First-principles data

crystal, system, functional, remark, ¹⁷O quadrupolar coupling constant C_Q [MHz]
a-InGaZnO4 (cooling rate 3 K/ps), "O atom (bonded to 1 In, 1 Ga and 1 Zn; 3.88 Å from the defect) at an O vacancy holding one H (charge -1; as H on metal; the missing O was bonded to 2 In and 1 Zn; nearest metals In at 1.8 Å, In at 1.8 Å, Zn at 2.0 Å, Ga at 3.0 Å and Ga at 3.4 Å)", LAK on r2SCAN geometries, "such values missed their lab check; a learned potential made the glass; metals trap two of the electrons, and in HSE06 such forms are almost never as stable as charge +1", 3.74